We ran DFT (r2SCAN) on Au2Sn (Pnma) and found that its Fermi-level density of states g(EF) in the presence of SOC is 0.33 per eV per atom.
We ran DFT (r2SCAN) on Mg6PdSb2 (P-62m) and found that its Fermi-level density of states g(EF) in the presence of SOC is 0.43 per eV per atom.
When Hf4ZnGe (P4/mcc) is calculated with DFT (r2SCAN), the Fermi-level density of states g(EF) in the presence of SOC is 0.89 per eV per atom.
When Mg2CoSn2 (C2/c) is calculated with DFT (r2SCAN), the Fermi-level density of states g(EF) in the presence of SOC is 0.51 per eV per atom.
When CaNi2Sn2 (C2/m) is calculated with DFT (r2SCAN), the Fermi-level density of states g(EF) in the presence of SOC is 0.56 per eV per atom.
We ran DFT (r2SCAN) on TaNb3Ru6 (P21/m) and found that its Fermi-level density of states g(EF) in the presence of SOC is 0.58 per eV per atom and its SOC-corrected cohesive energy is 6.58 eV atom⁻¹.
When CuPtSnS4 (Imma) is calculated with DFT (r2SCAN), the Fermi-level density of states g(EF) in the presence of SOC is 0.37 per eV per atom.
When Sr2Pt6SiAs (R-3m) is calculated with DFT (r2SCAN), the Fermi-level density of states g(EF) in the presence of SOC is 0.36 per eV per atom.
When YScTe2 (R-3m) is calculated with r²SCAN+rVV10, the Fermi-level density of states g(EF) in the presence of SOC is 0.66 per eV per atom.
We ran DFT (r2SCAN) on PbBi2NpO8 (Cmmm) and found that its Fermi-level density of states g(EF) in the presence of SOC is 0.28 per eV per atom.
When ScTaCo4 (F-43m) is calculated with DFT (r2SCAN), the Fermi-level density of states g(EF) in the presence of SOC is 0.61 per eV per atom and the SOC-corrected cohesive energy is 5.15 eV atom⁻¹.
We ran DFT (r2SCAN) on CuZnSb2 (Amm2) and found that its Fermi-level density of states g(EF) in the presence of SOC is 0.30 per eV per atom.
We ran DFT (r2SCAN) on TiNbAu (P4/nmm) and found that its Fermi-level density of states g(EF) in the presence of SOC is 0.87 per eV per atom.
When Ni4Pt2Ga (P1) is calculated with DFT (r2SCAN), the Fermi-level density of states g(EF) in the presence of SOC is 0.80 per eV per atom.
When Ni15PtZn4 (P4/mmm) is calculated with DFT (r2SCAN), the Fermi-level density of states g(EF) in the presence of SOC is 0.78 per eV per atom and the SOC-corrected cohesive energy is 4.08 eV atom⁻¹.
We ran r²SCAN+rVV10 on Sr2Pd3Bi3 (Immm) and found that its Fermi-level density of states g(EF) in the presence of SOC is 0.30 per eV per atom.
When TiV2Ir (P42/mmc) is calculated with DFT (r2SCAN), the Fermi-level density of states g(EF) in the presence of SOC is 0.64 per eV per atom and the SOC-corrected cohesive energy is 5.65 eV atom⁻¹.
When CsCu2Mn3Te6 (C2/m) is calculated with r²SCAN+rVV10, the Fermi-level density of states g(EF) in the presence of SOC is 0.40 per eV per atom.
We ran DFT (r2SCAN) on La8RuRhIr2 (P2/m) and found that its Fermi-level density of states g(EF) in the presence of SOC is 0.74 per eV per atom and its SOC-corrected cohesive energy is 5.13 eV atom⁻¹.
We ran r²SCAN+rVV10 on SnTe3 (Cmcm) and found that its Fermi-level density of states g(EF) in the presence of SOC is 0.58 per eV per atom.
When Fe2Pd5Au5 (C2/m) is calculated with DFT (r2SCAN), the Fermi-level density of states g(EF) in the presence of SOC is 0.51 per eV per atom.
We ran r²SCAN+rVV10 on Na3InU3Se8 (R-3m) and found that its Fermi-level density of states g(EF) in the presence of SOC is 0.27 per eV per atom.
We ran DFT (r2SCAN) on Na3GaNp3S8 (R-3m) and found that its Fermi-level density of states g(EF) in the presence of SOC is 0.16 per eV per atom.
We ran DFT (r2SCAN) on Ni12Sn3Si (P4/mmm) and found that its Fermi-level density of states g(EF) in the presence of SOC is 0.40 per eV per atom.
We ran DFT (r2SCAN) on Ca3W3N5 (P-1) and found that its Fermi-level density of states g(EF) in the presence of SOC is 0.20 per eV per atom and its SOC-corrected cohesive energy is 5.55 eV atom⁻¹.
When Ta3WS8 (Imm2) is calculated with r²SCAN+rVV10, the Fermi-level density of states g(EF) in the presence of SOC is 0.26 per eV per atom and the SOC-corrected cohesive energy is 5.80 eV atom⁻¹.
When La2AgAu2 (P4/mbm) is calculated with DFT (r2SCAN), the Fermi-level density of states g(EF) in the presence of SOC is 0.78 per eV per atom.
We ran DFT (r2SCAN) on SrMgIr (Pnma) and found that its Fermi-level density of states g(EF) in the presence of SOC is 0.47 per eV per atom.
When Tl2MgU2Se6 (C2/m) is calculated with r²SCAN+rVV10, the Fermi-level density of states g(EF) in the presence of SOC is 0.24 per eV per atom.
When CuZn2SnSe4 (I-42m) is calculated with r²SCAN+rVV10, the Fermi-level density of states g(EF) in the presence of SOC is 0.37 per eV per atom.
We ran DFT (r2SCAN) on PdRh2Te4 (C2/m) and found that its Fermi-level density of states g(EF) in the presence of SOC is 0.46 per eV per atom.
When La2RhPt3Al4 (P-4m2) is calculated with DFT (r2SCAN), the Fermi-level density of states g(EF) in the presence of SOC is 0.58 per eV per atom and the SOC-corrected cohesive energy is 5.43 eV atom⁻¹.